Simulation summary

Eliashberg theory (on r2SCAN's linear response, with PBEsol's spin-orbit correction) gives MoCoTe4 (P6_3/mmc) (spin-orbit: if heavy) an intrinsic coherence length ξ_0 (r²SCAN, SOC-corrected where applicable) of 69 nm, a relative spread of the superconducting gap over the Fermi surface (r2SCAN, with any SOC correction) of 0.00 % and a λ × mean-squared phonon energy from r2SCAN (SOC correction included, if any) of 140 meV². r2SCAN+U predicts that Bi5V3O15 (P1) has a ΔE_f of -1.90 eV atom⁻¹. HSE06 gives Bi4AlCs (Pnma) (remark: without spin-orbit coupling) a calculated energy band gap of 0.41 eV. Boltzmann equation in r2SCAN, with O's mass set to 32 gives TmHO (F-43m) (temperature: 300, mass of: O, mass: 32.0) an orientation-averaged phonon thermal conductivity at room temperature from the Boltzmann transport equation using r²SCAN and a modified mass for one element of 25.31 W/m·K, a largest principal value of the r2SCAN BTE lattice thermal conductivity tensor at room temperature with the mass of one element artificially altered of 25.31 W/m·K, a minimum over directions of the lattice thermal conductivity κ_l at room temperature from r2SCAN Boltzmann transport with mass substitution on one element of 25.31 W/m·K, a κ_L,max/κ_L,min at room temperature (r²SCAN, BTE, mass of one element modified) of 1.00, a r2SCAN BTE isotope-pure κ_ph at room temperature, averaged over directions, with one element assigned a different mass of 25.33 W/m·K and a mean relative phonon linewidth at room temperature (BTE, r2SCAN, one element's mass changed) of 1.05 %. HSE06 gives AlCdMgBiTe2 (P3m1) a calculated energy band gap of 1.02 eV. r2SCAN+rVV10 gives ReTaHf4Te4 (Cmmm) a theoretical density of 11.39 g/cm3, a decomposition energy (negative if stable) of 170 meV atom⁻¹, a cohesive energy of 5.89 eV atom⁻¹ and a total density of states (TDOS) at E_F of 0.53 per eV per atom. HSE06 predicts that Al2Be2MgN4 (P-3m1) has a magnetic moment of 0.00 μB per atom. HSE06 gives AlTa8IO25 (I-4) a volume per atom of 13.3 Å³ per atom. r2SCAN, Reuss's bound at 300 K gives santarosaite (CuB2O4) a r2SCAN Reuss-averaged bulk modulus at room temperature of 181.9 GPa. G0W0@r2SCAN predicts that Ta3SiN4 (Pm-3m) has a τ_e at 2 eV (G₀W₀) of 3.9 fs, a G0W0 electron inelastic mean free path at 2 eV of 1.9 nm, a G0W0 electron inelastic mean free path at 5 eV of 1.2 nm, a quasihole lifetime at 2 eV from one-shot GW of 5.9 fs and an inelastic mean free path (IMFP) of 2 eV holes from G₀W₀ of 5.8 nm. r²SCAN gives HgCsSbTe3 (Cc) a volume per atom of 38.9 Å³ per atom. r²SCAN gives ScAu3 (I4/mmm) a shear modulus of 38 GPa and a Young's modulus (Y) of 104 GPa.